Calculated properties

- Cd3Pb2Sn3S8 in Pmm2: HSE06 (remark: doubtful: it includes the strain energy of another functional's geometry) energy of mixing ΔE_mix (reference states: Pb5Sn3S8 and Cd5Sn3S8, both in space group Pmm2) 33.10 meV atom⁻¹
- Cd4PbSn3S8 in Pmm2: r2SCAN energy of mixing ΔE_mix (reference states: Pb5Sn3S8 and Cd5Sn3S8, both in space group Pmm2) 5.115 meV atom⁻¹